{"formula": "gas-phase dissociative electron attachment e⁻ + AcOtBu → OtBu⁻ + CH3CO", "case": "parent molecule: tert-butyl acetate", "xc": "CCSD(T)//ωB97X-D3(BJ)", "remark": "not checked against measurements", "0 K thermochemical threshold energy [eV]": 2.36}
{"formula": "the gas-phase dissociative electron attachment e⁻ + SeH(NHtBu) → SeH⁻ + NHtBu", "xc": "CCSD(T)//ωB97X-D3(BJ)", "remark": "not checked against measurements", "0 K thermochemical threshold energy [eV]": 0.13}
{"formula": "neutral THF loss from gaseous YCl3(thf) upon electron attachment to give YCl3⁻", "case": "thf: tetrahydrofuran", "xc": "B2GP-PLYP-D3(BJ)//ωB97X-D3(BJ)", "remark": "not checked against measurements", "0 K thermochemical threshold energy [eV]": 0.18}
{"formula": "gas-phase EI fragmentation pathway CuCl(PF3) + e⁻ → Cu(PF3) + Cl⁺ + 2e⁻", "xc": "CCSD(T)//ωB97X-D3(BJ)", "remark": "not checked against measurements", "0 K thermochemical threshold energy [eV]": 18.03}
{"formula": "gas-phase dissociative electron attachment e⁻ + Ga(OH)(Me-amd)2 → Ga(Me-amd)2 + OH⁻", "case": "Me-amd: N,N'-dimethylacetamidinato", "xc": "ωB97M-V//ωB97X-D3(BJ)", "remark": "not checked against measurements", "0 K thermochemical threshold energy [eV]": 2.90}
{"formula": "gas-phase dissociative ionization e⁻ + Al(NMe2)2 → Al(NMe2) + NMe2⁺ (rearranged) + 2 e⁻", "xc": "B2GP-PLYP-D3(BJ)//ωB97X-D3(BJ)", "remark": "not checked against measurements", "0 K thermochemical threshold energy [eV]": 7.74}
{"formula": "gas-phase dissociative ionization e⁻ + Se(NHMe)(NEtMe) → Se(NEtMe) + NHMe⁺ (rearranged) + 2 e⁻", "xc": "r2SCAN-D4//ωB97X-D3(BJ)", "remark": "not checked against measurements", "0 K thermochemical threshold energy [eV]": 7.95}
{"formula": "gas-phase dissociative electron attachment e⁻ + Ni(allyl)(hfac) → Ni(hfac) + allyl⁻", "case": "hfac: hexafluoroacetylacetonato", "xc": "B2GP-PLYP-D3(BJ)//ωB97X-D3(BJ)", "remark": "not checked against measurements", "0 K thermochemical threshold energy [eV]": 1.94}
{"formula": "gas-phase dissociative electron attachment e⁻ + CoCp(C4H6) → Co(C4H6) + Cp⁻", "case": "ligand: butadiene", "xc": "ωB97M-V//ωB97X-D3(BJ)", "remark": "not checked against measurements; the double hybrid and the other functionals disagree; a ground state's spin is unsure", "0 K thermochemical threshold energy [eV]": 2.07}
{"formula": "gas-phase dissociative electron attachment e⁻ + VEt3(OH) → VEt3 + OH⁻", "xc": "PBE0-D3(BJ)//ωB97X-D3(BJ)", "remark": "not checked against measurements", "0 K thermochemical threshold energy [eV]": 2.66}
{"formula": "gas-phase ion-pair formation e⁻ + Sc(NMe2)2(OH) → Sc(NMe2)2⁺ + OH⁻ + e⁻", "xc": "ωB97M-V//ωB97X-D3(BJ)", "remark": "not checked against measurements", "0 K thermochemical threshold energy [eV]": 9.15}
{"formula": "gas-phase dissociative ionization e⁻ + Nb(iPr)Cl4 → Nb(iPr)Cl3 + Cl⁺ + 2 e⁻", "xc": "B2GP-PLYP-D3(BJ)//ωB97X-D3(BJ)", "remark": "not checked against measurements", "0 K thermochemical threshold energy [eV]": 16.15}
{"formula": "gas-phase dissociative ionization e⁻ + Sc(NH2)(OEt)2 → Sc(OEt)2 + NH2⁺ + 2 e⁻", "xc": "PBE0-D3(BJ)//ωB97X-D3(BJ)", "remark": "not checked against measurements", "0 K thermochemical threshold energy [eV]": 15.19}
{"formula": "gas-phase dissociative electron attachment e⁻ + VH(vinyl)3 → VH(vinyl)2 + C2H3⁻", "xc": "r2SCAN-D4//ωB97X-D3(BJ)", "remark": "not checked against measurements", "0 K thermochemical threshold energy [eV]": 1.78}
{"formula": "gas-phase dissociative ionization e⁻ + IrCp(CO)(NCMe) → IrCp(NCMe)⁺ (rearranged) + CO + 2 e⁻", "case": "NCMe: acetonitrile", "xc": "PBE0-D3(BJ)//ωB97X-D3(BJ)", "remark": "not checked against measurements", "0 K thermochemical threshold energy [eV]": 8.73}
{"formula": "gas-phase dissociative ionization e⁻ + Zr(NMe2)3 → Zr(NMe2)2 + NMe2⁺ (rearranged) + 2 e⁻", "xc": "PBE0-D3(BJ)//ωB97X-D3(BJ)", "remark": "not checked against measurements; a ground state's spin is unsure", "0 K thermochemical threshold energy [eV]": 9.68}
{"formula": "gas-phase dissociative ionization e⁻ + RuCpH(CO) → RuCp(CO)⁺ + H + 2 e⁻", "xc": "CCSD(T)//ωB97X-D3(BJ)", "remark": "not checked against measurements; some of this molecule's thresholds have a large triples correction", "0 K thermochemical threshold energy [eV]": 9.43}
{"formula": "electron-induced charge-separating dissociation of the isolated LaCl3(THF) complex into LaCl3⁻ and THF⁺, with the electron scattered", "case": "thf: tetrahydrofuran", "xc": "r2SCAN-D4//ωB97X-D3(BJ)", "remark": "not checked against measurements", "0 K thermochemical threshold energy [eV]": 8.74}
{"formula": "gas-phase ion-pair formation e⁻ + YCp2(SH) → YCp2⁺ + SH⁻ + e⁻", "xc": "ωB97M-V//ωB97X-D3(BJ)", "remark": "not checked against measurements", "0 K thermochemical threshold energy [eV]": 6.74}
{"formula": "gas-phase dissociative ionization e⁻ + TiPh(OMe)3 → TiPh(OMe)2⁺ (rearranged) + OCH3 + 2 e⁻", "xc": "r2SCAN-D4//ωB97X-D3(BJ)", "remark": "not checked against measurements", "0 K thermochemical threshold energy [eV]": 10.39}
{"formula": "the gas-phase dissociative ionization e⁻ + Se(OH)(OtBu) → Se(OtBu) + OH⁺ + 2 e⁻", "xc": "r2SCAN-D4//ωB97X-D3(BJ)", "remark": "not checked against measurements", "0 K thermochemical threshold energy [eV]": 15.76}
{"formula": "the gas-phase dissociative electron attachment e⁻ + MnCp(CO)2(PF3) → Mn(CO)2(PF3)⁻ + Cp", "xc": "ωB97M-V//ωB97X-D3(BJ)", "remark": "not checked against measurements; the double hybrid and the other functionals disagree; a ground state's spin is unsure; spin-contaminated", "0 K thermochemical threshold energy [eV]": 3.39}
{"formula": "gas-phase dissociative ionization e⁻ + GaMe3(NHMe2) → GaMe2(NHMe2)⁺ + CH3 + 2 e⁻", "xc": "CCSD(T)//ωB97X-D3(BJ)", "remark": "not checked against measurements", "0 K thermochemical threshold energy [eV]": 8.15}
{"formula": "dissociative (e,2e) ionization of gas-phase Nb(CF3)Cl4 to CF3⁺ and neutral NbCl4", "xc": "r2SCAN-D4//ωB97X-D3(BJ)", "remark": "not checked against measurements", "0 K thermochemical threshold energy [eV]": 10.65}